bare Ir(111) surface, ordered monolayer of the sulfonic acid C4H10O3S (R-SO3H → RSO3* + ½ H2, R = butyl), packing density 5.24 molecules/nm², 1 per supercell / BEEF-vdW on rev-vdW-DF2 geometries (remark: not checked against measurements; a thicker slab probably binds a little more strongly) / energy of reaction per attached molecule starting from the unfunctionalised substrate and the gas (negative if downhill) -0.43 eV
bare Ta(110) surface, ordered monolayer of the thiol C18H38S (R-SH → RS* + ½ H2, R = octadecyl), packing density 5.21 molecules/nm², 2 per supercell / optB88-vdW on rev-vdW-DF2 geometries (remark: not checked against measurements) / energy of reaction per attached molecule starting from the unfunctionalised substrate and the gas (negative if downhill) -4.59 eV
bare CoSi2(111), ending in a Si-Co-Si trilayer, ordered monolayer of the amine C10H6F17N (R-NH2 → RNH2*, R = 1H,1H,2H,2H-perfluorodecyl), 2.34 molecules per nm², 2 per cell / BEEF-vdW on rev-vdW-DF2 geometries (remark: not checked against measurements) / energy of reaction per attached molecule starting from the unfunctionalised substrate and the gas (negative if downhill) -1.54 eV / φ (uncoated substrate) 5.37 eV
bare GaN(10-10), ordered monolayer of the carboxylic acid C13H26O2 (R-COOH → RCOO* + H*, R = dodecyl, H* on a surface anion), 4.06 molecules per nm², 2 per cell / r2SCAN+rVV10 on rev-vdW-DF2 geometries (remark: not checked against measurements) / energy of reaction per attached molecule starting from the unfunctionalised substrate and the gas (negative if downhill) -4.21 eV